| Compound | Case | Method | Remark | Result |
|---|---|---|---|---|
| WCl6 adsorbed on bare Mo(110) | coverage 0.89 per nm², intact | r2SCAN+rVV10 | at best metastable, as a reacted form is lower in r2SCAN+rVV10 | deformation energy of the surface 0.13 eV; deformation energy of the adsorbate 1.52 eV; interaction energy of the deformed adsorbate and surface -5.92 eV; nonlocal dispersion term of the adsorption energy -0.70 eV |
| substitutional I at the W site 3.1 Å below the Si-terminated (112) surface of tetragonal WSi2 | - | r2SCAN+rVV10 on rescaled rev-vdW-DF2 geometries | the same calculation in rev-vdW-DF2 missed its lab check on pure metals; metastable, as a structure with a displaced host atom lies over 1 eV lower; reference state: metastable, as a structure with a displaced host atom lies lower | segregation energy (from the like site 5.1 Å deep, negative if this site is favored) -1.36 eV |
| gaseous HfCl(OMe)3⁻ | doublet, anion of: chlorotrimethoxohafnium | ωB97X-D3(BJ) | the ion is at best metastable | Hirshfeld charge on the Hf atom 0.48 e; Hirshfeld charge on the Cl atom -0.39 e; Hirshfeld charge on each methoxo ligand -0.37 e; Hirshfeld spin population on the Hf atom 0.88; Hirshfeld spin population on the Cl atom 0.03; Hirshfeld spin population on each methoxo ligand 0.03 |
| amorphous InGaZnO4 (cooled at 270 K/ps) | Zn atom (bonded to 4 O; 3.97 Å from the defect) at interstitial H (charge -1; as a hydroxyl; nearest metals Zn at 2.5 Å, Ga at 2.8 Å, In at 2.9 Å, Zn at 3.0 Å and Ga at 3.1 Å) | r²SCAN | such values missed their lab check; a learned potential made the glass; metals trap two of the electrons, and in HSE06 such forms are almost never as stable as charge +1; includes a lasting rearrangement of the glass | quadrupole coupling C_Q of ⁶⁷Zn 20.4 MHz; field-gradient asymmetry η 0.61 |